First-principles data

Compound, Functional, Remark, ion-clamped dielectric constant, ε(0)
amorphous (La₂O₃)₀.₇(Ta₂O₅)₀.₃, r2SCAN+rVV10, a learned potential made the glass, 4.29, 24.1
amorphous Ge32Se68, r2SCAN+rVV10, a learned potential made the glass, 6.19, 8.85